Simulation summary

| Compound | experiment | Functional | Remark | Result |
|---|---|---|---|---|
| Co (0001)–ZrSiO4 (100) interface | - | r2SCAN+rVV10 with HSE06 band edges | - | n-type Schottky barrier height 2.04 eV |
| Co2FeAl (100) (Fm-3m)/MgO (100) (Fm-3m) contact | - | r2SCAN+rVV10 with HSE06 band edges | this method failed a lab check: a barrier's change between two metals on one substrate | n-type Schottky barrier height 2.59 eV; p-type Schottky barrier height 4.10 eV |
| Pt (110) (Fm-3m)/Pr2O3 (110) (Ia-3) contact | - | r2SCAN+rVV10 with HSE06 band edges | this method failed a lab check: a barrier's change between two metals on one substrate; 4f levels left out | n-type Schottky barrier height 2.15 eV; p-type Schottky barrier height 2.89 eV |
| RuO2 (100) (P42/mnm)/HfO2 (100) (P42/nmc) contact | - | r2SCAN+rVV10 with HSE06 band edges | this method failed a lab check: a barrier's change between two metals on one substrate | n-type Schottky barrier height 3.95 eV; p-type Schottky barrier height 2.36 eV |
| TaN (100) (Fm-3m)/Xe (100) (Fm-3m) contact | - | r2SCAN+rVV10 with HSE06 band edges | this method failed a lab check: a barrier's change between two metals on one substrate | n-type Schottky barrier height 1.42 eV; p-type Schottky barrier height 5.55 eV |
| Au (111) (Fm-3m)/PbI2 (0001) (P63mc) contact | - | r2SCAN+rVV10 with HSE06 band edges | this method failed a lab check: a barrier's change between two metals on one substrate | n-type Schottky barrier height 0.0708 eV; p-type Schottky barrier height 2.13 eV |
| Fm-3m Ag(100) on Pm-3m BaZrO3(100) | - | r2SCAN+rVV10 with HSE06 band edges | this method failed a lab check: a barrier's change between two metals on one substrate | n-type Schottky barrier height 1.31 eV; p-type Schottky barrier height 3.37 eV |
| Nb3Pt (100) (Pm-3n)/CdF2 (110) (Fm-3m) contact, coincidence cell 3 | - | r2SCAN+rVV10 with HSE06 band edges | this method failed a lab check: a barrier's change between two metals on one substrate | n-type Schottky barrier height 0.186 eV; p-type Schottky barrier height 5.04 eV |
| P6/mmm ScB2(11-20) on P63mc GaN(11-20) | - | r2SCAN+rVV10 with HSE06 band edges | this method failed a lab check: a barrier's change between two metals on one substrate | n-type Schottky barrier height 0.339 eV; p-type Schottky barrier height 2.86 eV |
| Re (0001)–Y2SiO5 (001) interface | - | r2SCAN+rVV10 with HSE06 band edges | - | n-type Schottky barrier height 2.80 eV |
| Ir (100) (Fm-3m)/ZnO (11-20) (P63mc) contact | Ir on ZnO: Schottky barrier for electrons = 0.69 eV ((000-1) face, high defect density, remote oxygen plasma cleaned, ideality factor 1.58, I-V) | r2SCAN+rVV10 with HSE06 band edges | this method failed a lab check: a barrier's change between two metals on one substrate | n-type Schottky barrier height 0.123 eV; p-type Schottky barrier height 2.40 eV |
| Pt (111) (Fm-3m)/CaO (100) (Fm-3m) contact | - | r2SCAN+rVV10 with HSE06 band edges | this method failed a lab check: a barrier's change between two metals on one substrate | n-type Schottky barrier height 2.80 eV; p-type Schottky barrier height 2.51 eV |
| Ni(001) on BeO(10−10) (wurtzite structure) | - | r2SCAN+rVV10 with HSE06 band edges | - | n-type Schottky barrier height 5.22 eV |
| single-layer GaS/TaS2 | - | r2SCAN+rVV10 with HSE06 band edges | this method failed a lab check: a barrier's change between two contacts, against spectra | n-type Schottky barrier height 2.36 eV; p-type Schottky barrier height 0.919 eV |
| CuAl2 (110) (I4/mcm)/GaPO4 (0001) (P3121) contact | - | r2SCAN+rVV10 with HSE06 band edges | this method failed a lab check: a barrier's change between two metals on one substrate | n-type Schottky barrier height 1.57 eV; p-type Schottky barrier height 5.15 eV |
| Au (111) (Fm-3m)/Mg3Nb6O11 (0001) (P-3m1) contact | - | r2SCAN+rVV10 with HSE06 band edges | this method failed a lab check: a barrier's change between two metals on one substrate | n-type Schottky barrier height 0.795 eV; p-type Schottky barrier height 0.386 eV |